CsPbSe3 (space group P-1, No. 2) by DFT (r2SCAN) -> conduction-band effective mass 0.45 m₀
AgIn2Sn2 (space group I4mm), neutral In-on-Ag antisite, 25-atom cell, from the pure elements by PET-OMat-S (machine-learned potential) -> defect formation enthalpy ΔH_f 0.1 eV
KRhS2 (space group C2/m) by DFT (r2SCAN) -> calculated energy band gap 1.4 eV
Ag3VS3Se (space group R3m, No. 160), neutral interstitial vanadium, 32-atom cell by DFT-PBEsol -> largest host-atom relaxation distance 0.262 Å
Pb2SeTe (space group R3m, No. 160), (11-20) surface plane, 8.7 Å film by DFT-PBEsol -> surface energy σ 0.3 J/m2
BaCaIr2N2 (space group P-4m2, No. 115) by DFT-PBEsol -> mean density of states in a window of roughly ±0.4 eV centred on E_F 0.386 states/eV per atom
AlBiO4 (space group Cmmm, No. 65), (100) surface plane, 6.5 Å film by HISS+SOC -> calculated direct gap E_g,dir 1.155 eV
K3BiO4 (space group P-1, No. 2), neutral missing potassium atom (site 1 of 3), 32-atom cell, from the pure elements by DFT (r2SCAN) -> defect formation enthalpy ΔH_f 4.2 eV
cubic double perovskite Sr2AlNbO6, iridium substitutional on niobium, 1 in 4 by hybrid DFT (HSE06) -> calculated maximum bandgap in the neighbourhood of the Fermi energy 2.189 eV, calculated highest occupied to lowest unoccupied eigenvalue gap 1.376 eV, total spin moment per cell 2 μ_B, largest on-site spin moment 1.199 μ_B
TaNb5Ga2N2 (space group Amm2, No. 38) by r²SCAN+SOC -> mean density of states in a window of roughly ±0.4 eV centred on E_F 0.431 states/eV per atom
Fe5Ga (space group C2/m), (100) surface, 10.4 Å film by hybrid DFT (HSE06) -> mean density of states in a window of roughly ±0.2 eV centred on E_F 0.305 states/eV per atom, near-E_F spin polarization -12.58 %, largest on-site spin moment 3.135 μ_B
Hf4ZrSe10 (space group C2/m, No. 12), ultrathin sheet, 2 layers by PET-OMAD-S+D3(BJ) (machine-learned potential) -> cleavage energy E_cl 0.8 J/m2